Computed values

1. S₄Se₄Sn₃W (space group #8): r²SCAN average DOS within approximately ±0.4 eV of the Fermi level 0.362 states/eV per atom
2. AlCu₂FeS₄ (space group #82): N12 average DOS within approximately ±0.4 eV of the Fermi level 0.542 states/eV per atom, spin polarization near the Fermi level -9.05 %, largest local spin magnetic moment μ_spin 3.089 Bohr magnetons
3. Cr₄ScTa (space group #216), point defect Ti_{Sc}, 1 in 4: GGA-PBEsol average DOS within approximately ±0.4 eV of the Fermi level 0.640 states/eV per atom
4. AlAs₃In₂ (space group #164), neutral point defect Al_{As} (next to 6 In), 24-atom cell: GGA-PBEsol average DOS within approximately ±0.4 eV of the Fermi level 0.420 states/eV per atom
5. Ge₂Ru₂Yb (space group #139), neutral point defect V_{Ge}, 25-atom cell: HSE12s (remark: doubtful) average DOS within approximately ±0.4 eV of the Fermi level 0.378 states/eV per atom
6. Ba₃MgO (space group #221), point defect Zn_{Mg}, 1 in 8: vdW-DF3-opt1 average DOS within approximately ±0.4 eV of the Fermi level 0.948 states/eV per atom
7. AlNb₂Zr (space group #123): GGA-PBEsol average DOS within approximately ±0.4 eV of the Fermi level 0.944 states/eV per atom
8. MnRuVZn (space group #216), point defect Al_{Zn}, 1 in 8: r²SCAN (remark: doubtful) average DOS within approximately ±0.4 eV of the Fermi level 0.627 states/eV per atom, spin polarization near the Fermi level -41.69 %, net magnetic moment of the simulation cell (spin only) 15.68 Bohr magnetons, largest local spin magnetic moment μ_spin 3.281 Bohr magnetons
9. S₄TaW (space group #160): r²SCAN+D3(BJ) average DOS within approximately ±0.4 eV of the Fermi level 0.331 states/eV per atom
10. Ge₂PtTaZr (space group #8): r²SCAN+SOC average DOS within approximately ±0.4 eV of the Fermi level 0.450 states/eV per atom
11. HfPd₂Pt (space group #123), point defect Cu_{Pd}, 6.25% Cu: r²SCAN average DOS within approximately ±0.4 eV of the Fermi level 0.506 states/eV per atom
12. PdRhSc₂ (space group #123), point defect Li_{Pd}, 1 in 8: HSE average DOS within approximately ±0.4 eV of the Fermi level 0.417 states/eV per atom